Relaxed structures from a DFT study of these cases, among others:
- an antiparallel bilayer of boron phosphide in Ab Ba stacking; sites lettered from the bottom, anions in capitals
- an antiparallel bilayer of boron phosphide in Ab Cb stacking; sites lettered from the bottom, anions in capitals
- an antiparallel bilayer of boron phosphide midway between Ab Ba and Ab Cb stacking; sites lettered from the bottom, anions in capitals
- an antiparallel bilayer of boron phosphide in Ab Ac stacking; sites lettered from the bottom, anions in capitals
- an antiparallel bilayer of boron phosphide sliding from Ab Ba to Ab Cb stacking; sites lettered from the bottom, anions in capitals
- an antiparallel bilayer of boron phosphide with its upper layer shifted 1/6 of the cell's long diagonal from Ab Ac stacking; sites lettered from the bottom, anions in capitals
- an antiparallel bilayer of boron phosphide with its upper layer shifted 5/12 of the cell's long diagonal from Ab Ac stacking; sites lettered from the bottom, anions in capitals
- an antiparallel bilayer of boron phosphide with its upper layer shifted 7/12 of the cell's long diagonal from Ab Ac stacking; sites lettered from the bottom, anions in capitals

They can include metastable forms, forms that only their symmetry keeps from distorting, and reference structures, such as a clean host or a free molecule. Many lattices were held, and may come from another functional.

A free-standing sheet (2 B and 2 P atoms), relaxed in r2SCAN+rVV10:
4
Lattice="2.7701 -1.5993 0 2.7701 1.5993 0 0 0 18" pbc="T T F"
P 0 0 7.018
B 1.847 0 7.018
P 0 0 10.982
B 3.694 0 10.982

A free-standing sheet (2 B and 2 P atoms), relaxed in r2SCAN+rVV10 with the layers' lateral shift held:
4
Lattice="2.7701 -1.5993 0 2.7701 1.5993 0 0 0 18" pbc="T T F"
P 0 0 7.014
B 1.847 0 7.015
P 0.924 0 10.986
B 4.617 0 10.985

A free-standing sheet (2 B and 2 P atoms), relaxed in r2SCAN+rVV10:
4
Lattice="2.7701 -1.5993 0 2.7701 1.5993 0 0 0 18" pbc="T T F"
P 0 0 6.982
B 1.847 0 6.984
B 0 0 11.016
P 1.847 0 11.018

A free-standing sheet (2 B and 2 P atoms), relaxed in r2SCAN+rVV10 with the layers' lateral shift held:
4
Lattice="2.7701 -1.5993 0 2.7701 1.5993 0 0 0 18" pbc="T T F"
P 0 0 7.001
B 1.847 0 7.003
B 0.462 0 10.997
P 2.309 0 10.999

A free-standing sheet (2 B and 2 P atoms), relaxed in r2SCAN+rVV10 with the layers' lateral shift held:
4
Lattice="2.7701 -1.5993 0 2.7701 1.5993 0 0 0 18" pbc="T T F"
P 0 0 7.061
B 1.847 0 7.062
B 0.923 0 10.938
P 2.77 0 10.939

A free-standing sheet (2 B and 2 P atoms), relaxed in r2SCAN+rVV10 with the layers' lateral shift held:
4
Lattice="2.7701 -1.5993 0 2.7701 1.5993 0 0 0 18" pbc="T T F"
P 0 0 7.128
B 1.847 0 7.129
B 1.385 0 10.871
P 3.232 0 10.872

A free-standing sheet (2 B and 2 P atoms), relaxed in r2SCAN+rVV10:
4
Lattice="2.7701 -1.5993 0 2.7701 1.5993 0 0 0 18" pbc="T T F"
P 0 0 7.153
B 1.847 0 7.153
B 1.847 0 10.847
P 3.694 0 10.847

A free-standing sheet (2 B and 2 P atoms), relaxed in r2SCAN+rVV10 with the layers' lateral shift held:
4
Lattice="2.7701 -1.5993 0 2.7701 1.5993 0 0 0 18" pbc="T T F"
P 0.001 0 7.067
B 1.846 0 7.067
B 2.771 0 10.933
P 4.616 0 10.933

A free-standing sheet (2 B and 2 P atoms), relaxed in rev-vdW-DF2:
4
Lattice="2.7799 -1.605 0 2.7799 1.605 0 0 0 18" pbc="T T F"
P 0 0 7.079
B 1.853 0 7.074
P 0 0 10.921
B 3.707 0 10.926

A free-standing sheet (2 B and 2 P atoms), relaxed in rev-vdW-DF2 with the layers' lateral shift held:
4
Lattice="2.7799 -1.605 0 2.7799 1.605 0 0 0 18" pbc="T T F"
P 0 0 7.064
B 1.853 0 7.063
P 0.927 0 10.936
B 4.633 0 10.937

A free-standing sheet (2 B and 2 P atoms), relaxed in rev-vdW-DF2:
4
Lattice="2.7799 -1.605 0 2.7799 1.605 0 0 0 18" pbc="T T F"
P 0 0 7.023
B 1.853 0 7.025
B 0 0 10.975
P 1.853 0 10.977

A free-standing sheet (2 B and 2 P atoms), relaxed in rev-vdW-DF2 with the layers' lateral shift held:
4
Lattice="2.7799 -1.605 0 2.7799 1.605 0 0 0 18" pbc="T T F"
P 0 0 7.045
B 1.854 0 7.047
B 0.463 0 10.953
P 2.317 0 10.955

A free-standing sheet (2 B and 2 P atoms), relaxed in rev-vdW-DF2 with the layers' lateral shift held:
4
Lattice="2.7799 -1.605 0 2.7799 1.605 0 0 0 18" pbc="T T F"
P 0 0 7.111
B 1.854 0 7.113
B 0.926 0 10.887
P 2.78 0 10.889

A free-standing sheet (2 B and 2 P atoms), relaxed in rev-vdW-DF2 with the layers' lateral shift held:
4
Lattice="2.7799 -1.605 0 2.7799 1.605 0 0 0 18" pbc="T T F"
P 0 0 7.181
B 1.854 0 7.183
B 1.39 0 10.817
P 3.244 0 10.819

A free-standing sheet (2 B and 2 P atoms), relaxed in rev-vdW-DF2:
4
Lattice="2.7799 -1.605 0 2.7799 1.605 0 0 0 18" pbc="T T F"
P 0 0 7.203
B 1.853 0 7.205
B 1.853 0 10.795
P 3.707 0 10.797

A free-standing sheet (2 B and 2 P atoms), relaxed in rev-vdW-DF2 with the layers' lateral shift held:
4
Lattice="2.7799 -1.605 0 2.7799 1.605 0 0 0 18" pbc="T T F"
P 0.001 0 7.121
B 1.853 0 7.119
B 2.781 0 10.881
P 4.633 0 10.879

A free-standing sheet (2 B and 2 P atoms), relaxed in optB86b-vdW:
4
Lattice="2.7813 -1.6058 0 2.7813 1.6058 0 0 0 18" pbc="T T F"
P 0 0 7.081
B 1.854 0 7.077
P 0 0 10.919
B 3.708 0 10.923

A free-standing sheet (2 B and 2 P atoms), relaxed in optB86b-vdW with the layers' lateral shift held:
4
Lattice="2.7813 -1.6058 0 2.7813 1.6058 0 0 0 18" pbc="T T F"
P 0 0 7.067
B 1.854 0 7.066
P 0.927 0 10.933
B 4.635 0 10.934

A free-standing sheet (2 B and 2 P atoms), relaxed in optB86b-vdW:
4
Lattice="2.7813 -1.6058 0 2.7813 1.6058 0 0 0 18" pbc="T T F"
P 0 0 7.026
B 1.854 0 7.029
B 0 0 10.971
P 1.854 0 10.974

A free-standing sheet (2 B and 2 P atoms), relaxed in optB86b-vdW with the layers' lateral shift held:
4
Lattice="2.7813 -1.6058 0 2.7813 1.6058 0 0 0 18" pbc="T T F"
P 0 0 7.048
B 1.854 0 7.05
B 0.463 0 10.95
P 2.318 0 10.952

A free-standing sheet (2 B and 2 P atoms), relaxed in optB86b-vdW with the layers' lateral shift held:
4
Lattice="2.7813 -1.6058 0 2.7813 1.6058 0 0 0 18" pbc="T T F"
P 0 0 7.114
B 1.855 0 7.116
B 0.927 0 10.884
P 2.782 0 10.886

A free-standing sheet (2 B and 2 P atoms), relaxed in optB86b-vdW with the layers' lateral shift held:
4
Lattice="2.7813 -1.6058 0 2.7813 1.6058 0 0 0 18" pbc="T T F"
P 0 0 7.184
B 1.855 0 7.187
B 1.39 0 10.813
P 3.245 0 10.816

A free-standing sheet (2 B and 2 P atoms), relaxed in optB86b-vdW:
4
Lattice="2.7813 -1.6058 0 2.7813 1.6058 0 0 0 18" pbc="T T F"
P 0 0 7.207
B 1.854 0 7.209
B 1.854 0 10.791
P 3.708 0 10.793

A free-standing sheet (2 B and 2 P atoms), relaxed in optB86b-vdW with the layers' lateral shift held:
4
Lattice="2.7813 -1.6058 0 2.7813 1.6058 0 0 0 18" pbc="T T F"
P 0.001 0 7.124
B 1.854 0 7.123
B 2.782 0 10.877
P 4.635 0 10.876

A free-standing sheet (2 B and 2 P atoms), relaxed in LDA:
4
Lattice="2.7552 -1.5907 0 2.7552 1.5907 0 0 0 18" pbc="T T F"
P 0 0 7.112
B 1.837 0 7.102
P 0 0 10.888
B 3.674 0 10.898

A free-standing sheet (2 B and 2 P atoms), relaxed in LDA with the layers' lateral shift held:
4
Lattice="2.7552 -1.5907 0 2.7552 1.5907 0 0 0 18" pbc="T T F"
P 0 0 7.078
B 1.837 0 7.074
P 0.918 0 10.922
B 4.592 0 10.926

A free-standing sheet (2 B and 2 P atoms), relaxed in LDA:
4
Lattice="2.7552 -1.5907 0 2.7552 1.5907 0 0 0 18" pbc="T T F"
P 0 0 7.008
B 1.837 0 7.007
B 0 0 10.993
P 1.837 0 10.992

A free-standing sheet (2 B and 2 P atoms), relaxed in LDA with the layers' lateral shift held:
4
Lattice="2.7552 -1.5907 0 2.7552 1.5907 0 0 0 18" pbc="T T F"
P 0 0 7.039
B 1.837 0 7.038
B 0.459 0 10.962
P 2.296 0 10.961

A free-standing sheet (2 B and 2 P atoms), relaxed in LDA with the layers' lateral shift held:
4
Lattice="2.7552 -1.5907 0 2.7552 1.5907 0 0 0 18" pbc="T T F"
P 0 0 7.132
B 1.837 0 7.13
B 0.918 0 10.87
P 2.756 0 10.868

A free-standing sheet (2 B and 2 P atoms), relaxed in LDA with the layers' lateral shift held:
4
Lattice="2.7552 -1.5907 0 2.7552 1.5907 0 0 0 18" pbc="T T F"
P 0 0 7.221
B 1.837 0 7.22
B 1.377 0 10.78
P 3.215 0 10.779

A free-standing sheet (2 B and 2 P atoms), relaxed in LDA:
4
Lattice="2.7552 -1.5907 0 2.7552 1.5907 0 0 0 18" pbc="T T F"
P 0 0 7.241
B 1.837 0 7.24
B 1.837 0 10.76
P 3.674 0 10.759

A free-standing sheet (2 B and 2 P atoms), relaxed in LDA with the layers' lateral shift held:
4
Lattice="2.7552 -1.5907 0 2.7552 1.5907 0 0 0 18" pbc="T T F"
B 1.836 0 7.145
P 0.001 0 7.15
P 4.591 0 10.85
B 2.756 0 10.855

A free-standing sheet (2 B and 2 P atoms), relaxed in r2SCAN+rVV10 with the layers' lateral shift held:
4
Lattice="2.7701 -1.5993 0 2.7701 1.5993 0 0 0 18" pbc="T T F"
P 0 0 7.058
B 1.847 0 7.059
B 0.923 0.4 10.941
P 2.77 0.4 10.942
